{"compound": "platinum disulfide", "space_group": "P-3m1, trigonal", "system": "+1% uniaxial deformation along [1-100]", "method": "GFN1-xTB (tight binding)", "lowest zone-center optical phonon frequency (negative if imaginary) [cm-1]": 188.0}
{"compound": "CdGeAs4P2", "space_group": "P-6m2, hexagonal", "system": "at a pressure of 12 GPa", "method": "PET-OMAD-S (machine-learned potential)", "cell volume per atom [Å³/atom]": 17}
{"compound": "Mg2SO", "space_group": "P4/mmm, tetragonal", "method": "BLYP", "cell volume per atom [Å³/atom]": 15}
{"compound": "MgSiN2", "space_group": "R-3m", "method": "DFT-r2SCAN", "theoretical electronic band gap [eV]": 5.1, "measured": "MgSiN2 (Pna21): band gap 5.6 eV (X-ray emission and absorption)"}
{"compound": "CdHg4S5", "space_group": "I-4m2", "method": "SevenNet-0+D3(BJ) (machine-learned potential)", "lowest zone-center optical phonon frequency (negative if imaginary) [cm-1]": 15.17}
{"compound": "ZrTiN2", "space_group": "P3m1, trigonal", "method": "DFT-r2SCAN", "cell volume per atom [Å³/atom]": 11}
{"compound": "Lu2AsPO8", "space_group": "I-4m2, tetragonal", "system": "(100)-plane biaxial strain: +0.8%", "method": "DFT-PBEsol", "ΔE vs. the undeformed cell [meV per atom]": 1.568, "⟨σ∥⟩ (tension positive) [GPa]": 2.986}
{"compound": "TiCuAl2", "space_group": "P4/mmm, tetragonal", "method": "WC", "DOS near EF (about ±0.2 eV) [states/eV per atom]": 0.452, "mean Fermi speed [10⁵ m/s]": 4.599}
{"compound": "GaAlO3", "space_group": "R3c, rhombohedral", "system": "(0001)-plane biaxial strain: -0.5%", "method": "DFT-r2SCAN", "hole effective mass mh* harmonically averaged over directions [mₑ]": 1.460}
{"compound": "WMo2N3", "space_group": "Cmc2_1, orthorhombic", "system": "at a pressure of 5 GPa", "method": "DFT-r2SCAN", "cell volume per atom [Å³/atom]": 10}
{"compound": "GaAl2PAs2", "space_group": "I-4m2, tetragonal", "method": "GFN1-xTB (tight binding)", "K0 [GPa]": 65}
{"compound": "SrAl2HfO6", "space_group": "P4/mmm, tetragonal", "system": "at a pressure of 1.5 GPa", "method": "DFT-PBE", "theoretical Eg^dir [eV]": 2.758}